Q: What does r2SCAN meta-GGA give for NiAl3 (space group Pnma) (cementite-type structure, axes c < a < b, in shear on (010) along [100], other stresses relaxed) (remark: not checked against measurements)?
A: The engineering shear strain at peak shear stress is 21 %.

Task: estimate the r2SCAN meta-GGA result for cobalt metal (Co) (space group P63/mmc, no. 194) (under (10-10)[0001] shear, all other stress components relaxed) (remark: not checked against measurements; this functional wrongly puts hcp cobalt above fcc, which may make its peak early).
Answer: engineering shear strain at peak shear stress 8.8 %

Task: estimate the r2SCAN meta-GGA result for dipalladium silicide (Pd2Si) (space group P-62m, no. 189) (Fe2P-type, (0001)[-12-10] shear, other stress components relaxed) (remark: not checked against measurements).
Answer: engineering shear strain at peak shear stress 15.4 %

Q: What does DFT (PBEsol) give for BeO (space group P63mc) (wurtzite structure, in shear on (0001) along [2-1-10], other stresses relaxed) (remark: not checked against measurements)?
A: The engineering shear strain at peak shear stress is 31.5 %.

Q: What does r2SCAN meta-GGA give for boron nitride (BN) (space group P63mc, no. 186) (WZ, (0001)[1-100] shear loading, other σij = 0) (remark: not checked against measurements; in r2SCAN an instability sets in before the peak)?
A: The engineering shear strain at peak shear stress is 31.5 %.

Task: estimate the RPBE result for RuSi (space group Pm-3m) (in shear on (123) along [11-1], other stresses relaxed) (remark: not checked against measurements; in r2SCAN an instability sets in before the peak).
Answer: engineering shear strain at peak shear stress 24.5 %

Q: What does r2SCAN meta-GGA give for indium monoantimonide (InSb) (space group F-43m, no. 216) (under (111)[11-2] shear, all other stress components relaxed) (remark: not checked against measurements)?
A: The engineering shear strain at peak shear stress is 31.5 %.

Task: estimate the RPBE result for CoAl (space group Pm-3m) (in shear on (001) along [100], other stresses relaxed) (remark: not checked against measurements).
Answer: engineering shear strain at peak shear stress 28 %

Q: What does DFT (PBEsol) give for gallium monophosphide (GaP) (space group F-43m, no. 216) (under (111)[11-2] shear, all other stress components relaxed) (remark: not checked against measurements; another distortion may set in much earlier)?
A: The engineering shear strain at peak shear stress is 31.5 %.

Q: What does r2SCAN meta-GGA give for boron monophosphide (BP) (space group F-43m, no. 216) (under (111)[-1-12] shear, all other stress components relaxed) (remark: not checked against measurements)?
A: The engineering shear strain at peak shear stress is 26.2 %.

Task: estimate the DFT (PBEsol) result for zirconium(IV) oxide (ZrO2) (space group P21/c, no. 14) (baddeleyite form, lattice parameters a < b < c, monoclinic angle β = 99°, under (110)[001] shear stress only) (remark: not checked against measurements; the crystal gives way abruptly).
Answer: engineering shear strain at peak shear stress 16.6 %

Q: What does DFT (PBEsol) give for Sn (space group I41/amd) (white-tin-type structure, in shear on (010) along [100], other stresses relaxed) (remark: not checked against measurements; the structure may change to another form before the highest stress)?
A: The engineering shear strain at peak shear stress is 14 %.

Task: estimate the DFT (PBEsol) result for copper monoiodide (CuI) (space group F-43m, no. 216) (under (111)[-1-12] shear, all other stress components relaxed) (remark: not checked against measurements).
Answer: engineering shear strain at peak shear stress 32.7 %

Task: estimate the RPBE result for vanadium trialuminide (VAl3) (space group I4/mmm, no. 139) (D0₂₂, (001)[110] shear, other stress components relaxed) (remark: not checked against measurements; in r2SCAN an instability sets in before the peak).
Answer: engineering shear strain at peak shear stress 24.5 %

Task: estimate the r2SCAN meta-GGA result for wolfram (W) (space group Pm-3n, no. 223) (A15 structure, (001)[110] shear, all other stress components relaxed) (remark: not checked against measurements; the structure may change to another form before the highest stress; in r2SCAN an instability sets in before the peak).
Answer: engineering shear strain at peak shear stress 42 %

Task: estimate the r2SCAN meta-GGA result for platinum monosilicide (PtSi) (space group Pnma, no. 62) (MnP structure with b < a < c, sheared on the (101) plane in the [010] direction, remaining stresses relaxed to zero) (remark: not checked against measurements; in r2SCAN the structure is unstable, or nearly so, even before it's strained; earlier instabilities weren't tested).
Answer: engineering shear strain at peak shear stress 15.4 %